DFT results

| Formula | Symmetry | Method | SOC-corrected r2SCAN band gap [eV] |
|---|---|---|---|
| C₆H₇O₂P | Pna2₁ | r2SCAN + spin-orbit coupling | 4.29 |
| Li₂MgSiS₄ | Pmn2₁ | r2SCAN + spin-orbit coupling | 3.80 |
| HgH₂S | C2/m | r2SCAN + spin-orbit coupling | 1.34 |
| C₁₂H₁₅ClO₃ | P2₁ | r2SCAN + spin-orbit coupling | 4.20 |
| KAgAl₂Cl₈ | R3̄ | r2SCAN + spin-orbit coupling | 4.35 |
| FrPbI₂Br | P4/mmm | r2SCAN + spin-orbit coupling | 0.42 |
| BaSb | P6̄2m | r2SCAN + spin-orbit coupling | 0.29 |
| M'-LuTaO4 | P2/c | r2SCAN + spin-orbit coupling | 4.53 |